HSE06 hybrid DFT run on NaCd3SeI5 in Cm finished: calculated energy gap = 2.5 eV
r2SCAN meta-GGA run on B2 LaIn(100) slab finished: surface formation energy = 1.1 J/m²
r2SCAN meta-GGA run on Ba2FeF6 in I4/mmm finished: ρ_calc = 5.37 g/cm³, cohesive energy per atom = 5.14 eV/atom
r²SCAN+U+V run on RbMnI3 in Imma, element: Mn finished: average Hubbard interaction ⟨U⟩ by the linear-response (LR) method at the r2SCAN level = 3.94 eV, metal–ligand ⟨V⟩ (LR, r2SCAN) = -0.17 eV